Computed values

hydroxylated monoclinic ZrO2(-111), with 4.5 bridging OH per nm², carrying the product of O-H* + Mo(MeCp)(CO)2(NO) → O-Mo(CO)2(NO)* + MeCpH, reaction Mo(CO)2(NO)* + H2 → MoH(CO)2(NO)* + H* (with that H on an atom that held the fragment), surface cell area 1.33 nm² | r2SCAN+rVV10 (remark: the reference surface relaxed to a lower form) | newly formed H-O bond length in the product 0.96 Å | newly formed Mo-H bond length in the product 1.89 Å
bare TiN(100), bis(ethylcyclopentadienyl)ruthenium adsorbed on a full inhibitor layer of pyrrole (bound by pyrrole → C4H4N* + ½ H2; 3.9 per nm²), 1.78 nm² cell | transition-state theory on r2SCAN+rVV10 (remark: not checked against measurements; its electronic state is in doubt; with estimated vibrations) | log10 of the pre-exponential factor for molecular desorption in s⁻¹ at 250 °C 18.2
methylated amorphous SiO2 with 2.8 × 10¹⁴ Si-CH3/cm² and 1.4 × 10¹⁴ OH/cm² (SiOCH model), reaction O-H* + Ir(MeCp)(chd) → O-Ir(chd)* + MeCpH (Ir(MeCp)(chd) = (1,3-cyclohexadiene)(methylcyclopentadienyl)iridium), surface cell area 1.45 nm² | rev-vdW-DF2//r2SCAN+rVV10 (remark: not checked against measurements; one patch of a glass that a learned potential made; the slab may have a lower form) | E(adsorbed products) − E(separated reactants) 0.03 eV | energy of the separated products relative to the separated reactants 1.30 eV | ΔE, separated reactants → separated products, annealed surface 1.13 eV | ΔE_des (gaseous product) 1.27 eV
clean ruthenium (0001) surface, HfCl4 adsorbed on a full inhibitor layer of imidazole (bound by imidazole → C3H3N2* + ½ H2; 4.4 per nm²), less one molecule per cell,, surface cell area 1.57 nm² | rev-vdW-DF2//r2SCAN+rVV10 (remark: not checked against measurements) | ΔE_ads for the molecularly adsorbed state (negative = stable) -2.33 eV
clean molybdenum (110) surface, tricarbonyl(cycloheptatriene)molybdenum adsorbed on a full inhibitor layer of (dimethylamino)trimethylsilane (bound by SiMe3(NMe2) → SiC5H14N* + ½ H2; 2.0 per nm²), less one molecule per cell,, surface cell area 1.54 nm² | r2SCAN+rVV10 (remark: the adsorbed molecule has taken so much charge that it has all but reacted) | d_min(Mo_mol–Mo_surf) 2.61 Å
wz-CoO(0001) with 5.7 bridging OH nm⁻², as a model of the native oxide on cobalt, reaction C3H9Si* + H2O → C3H10OSi + H* at a full inhibitor layer of (dimethylamino)trimethylsilane (bound by SiMe3(NMe2) + H* → SiC3H9* + C2H7N; 2.8 per nm²), 1.40 nm² supercell, gas pressure 10 Pa | transition-state theory on r2SCAN+rVV10 (remark: this method missed its lab check on layers' densities and losses; a higher saddle may lie on the way; a lower path may exist; includes a rearrangement of the surface; the saddle covers only part of the step; with estimated vibrations) | log10 A (s⁻¹), reaction from the adsorbed state, 250 °C 12.8 | log10 of the forward rate constant from the adsorbed state (s⁻¹) at 250 °C -0.7
bare Cu(111), reaction Hf(NMe2)4 → Hf(NMe2)3* + NMe2* (Hf(NMe2)4 = tetrakis(dimethylamido)hafnium) at a full inhibitor layer of isopropanol (bound by iPrOH → C3H7O* + ½ H2; 3.4 per nm²), 1.48 nm² cell | r2SCAN+rVV10 (remark: not checked against measurements; from a constrained structure, not a true saddle; the inhibitors move aside, over an unknown barrier) | transition-state level, with the zero of energy at the separated reactants 1.53 eV | reaction barrier from the adsorbed state 2.17 eV
Cu2O(100) with 5.6 bridging OH per nm² (a model of copper's native oxide), carrying the product of O-H* + MoO2Br2 → O-MoO2Br* + HBr, H2 adsorbed, 1.43 nm² cell | transition-state theory on HSE06-D3(BJ)//r2SCAN+rVV10 (remark: not checked against measurements) | log10 of the molecular desorption rate constant in s⁻¹ at 150 °C 12.6 | log10 of the molecular desorption rate constant in s⁻¹ at 250 °C 12.6 | log10 of the molecular desorption rate constant in s⁻¹ at 350 °C 12.5 | log10 of the molecular desorption rate constant in s⁻¹ at 450 °C 12.5